Simulation summary

chalcopyrite AgInSe₂ (I4̄2d, tetragonal), (110) surface plane, slab thickness = 6.4 Å / r2SCAN / mean distance to the nearest neighbour: 2.558 Å / distance between the film's outermost nuclei: 5.036 Å / shortest distance between two atoms: 2.507 Å
Ti₃IrCo₂ (P4/mmm, tetragonal), (101) surface plane, slab thickness = 8.4 Å / PBEsol / mean distance to the nearest neighbour: 2.473 Å / distance between the film's outermost nuclei: 7.366 Å / shortest distance between two atoms: 2.347 Å
BaLaBi (I4/mmm, tetragonal), (100) surface plane, slab thickness = 4.9 Å / r2SCAN / mean distance to the nearest neighbour: 3.384 Å / distance between the film's outermost nuclei: 3.901 Å / shortest distance between two atoms: 3.288 Å
WMo3Se4Te4 (Cm), sheet, 1 layer / HSE06+D3 / mean distance to the nearest neighbour: 2.578 Å / height between the outermost atoms: 3.464 Å / lattice constant a: 3.379 Å / lattice constant b: 11.71 Å
orthorhombic BeSiN₂ (Pna2₁, orthorhombic), (100) surface plane, slab thickness = 12.4 Å / HSE06 / mean distance to the nearest neighbour: 1.689 Å / distance between the film's outermost nuclei: 10.69 Å / shortest distance between two atoms: 1.558 Å
TaCrAlC (P6̄m2, hexagonal), (112̄0) surface plane, slab thickness = 6.0 Å / r2SCAN / mean distance to the nearest neighbour: 2.187 Å / distance between the film's outermost nuclei: 4.530 Å / shortest distance between two atoms: 1.953 Å
ordered In₀.₂₅Ga₀.₂₅Al₀.₅P₀.₅Sb₀.₅ (Cm, monoclinic), (010) surface plane, slab thickness = 6.2 Å / r2SCAN / mean distance to the nearest neighbour: 2.458 Å / distance between the film's outermost nuclei: 5.039 Å / shortest distance between two atoms: 2.315 Å
Ca₂ZnN₂ (I4/mmm, tetragonal), (100) surface plane, slab thickness = 3.6 Å / r2SCAN / mean distance to the nearest neighbour: 1.979 Å / distance between the film's outermost nuclei: 2.511 Å / shortest distance between two atoms: 1.819 Å
Sc₄PtAu₂Zn (R3̄m, rhombohedral), (112̄0) surface plane, slab thickness = 4.7 Å / r2SCAN / mean distance to the nearest neighbour: 2.698 Å / distance between the film's outermost nuclei: 2.609 Å / shortest distance between two atoms: 2.639 Å
ScZrGa₄ (Imm2, orthorhombic), (010) surface plane, slab thickness = 13.1 Å / r2SCAN / mean distance to the nearest neighbour: 2.615 Å / distance between the film's outermost nuclei: 12.58 Å / shortest distance between two atoms: 2.469 Å
BaAgSi (P213), (001) surface, 13.6 Å film / r2SCAN / mean distance to the nearest neighbour: 2.755 Å / distance between the film's outermost nuclei: 12.46 Å / shortest distance between two atoms: 2.408 Å
WRh (P4/mmm, tetragonal), (110) surface plane, slab thickness = 7.7 Å / r2SCAN / mean distance to the nearest neighbour: 2.636 Å / distance between the film's outermost nuclei: 5.684 Å / shortest distance between two atoms: 2.611 Å
Ca₂AgGaN (P2₁/m, monoclinic), (010) surface plane, slab thickness = 7.2 Å / r2SCAN / mean distance to the nearest neighbour: 2.217 Å / distance between the film's outermost nuclei: 5.815 Å / shortest distance between two atoms: 1.857 Å
WRh₅ (Amm2, orthorhombic), (010) surface plane, slab thickness = 8.2 Å / r2SCAN / mean distance to the nearest neighbour: 2.582 Å / distance between the film's outermost nuclei: 6.789 Å / shortest distance between two atoms: 2.512 Å
LaIrAuGa2 (P4/nmm), (100) surface, 6.4 Å film / r2SCAN / mean distance to the nearest neighbour: 2.622 Å / distance between the film's outermost nuclei: 4.727 Å / shortest distance between two atoms: 2.454 Å
Cd₂SnO₄ (C2/m, monoclinic), (010) surface plane, slab thickness = 8.2 Å / HSE06 / mean distance to the nearest neighbour: 2.049 Å / distance between the film's outermost nuclei: 7.279 Å / shortest distance between two atoms: 1.930 Å